First-principles data

Formula; Symmetry; System; Theory; Remark; Highest optical phonon frequency at Γ [cm-1]
PtIrGeSi; Pmn2_1, orthorhombic; -; PET-OMat-S (machine-learned potential); without LO-TO splitting; 381
ordered Ge0.75Si0.25; P-4m2, tetragonal; uniaxially strained by -1.5% along [100]; PET-OMat-S (machine-learned potential); without LO-TO splitting; 387